DFT results

HSE06 on r2SCAN+rVV10 geometries predicts that a vacuum-separated HfO2 (101) slab containing 4 cation planes and constructed from the non-centrosymmetric orthorhombic structure (space group Pca2_1) (polar c axis, 1 O²⁻ moved from the negative face to the positive face per 1×2 surface supercell of 73 Å²) (remark: not checked against measurements; it may have no barrier to the lower form; only metastable; the k-mesh can miss a band edge) has an electron affinity (from the bulk band edge, polarization's positive face) of 1.67 eV and an electron affinity (from the bulk band edge, polarization's negative face) of 1.70 eV. r2SCAN+rVV10 gives an isolated slab with 6 metal-atom layers built from bulk P42/nmc ZrO2 in the (110) orientation (indexed with a = 3.6 Å, b = 3.6 Å, c = 5.2 Å, coverage of 1 HF per 26 Å² on each surface) (remark: not checked against measurements; it may have no barrier to the lower form; sensitive to the arrangement of H; only metastable; the k-mesh can miss a band edge) an electron affinity (from the bulk band edge, mean of both faces) of 3.48 eV.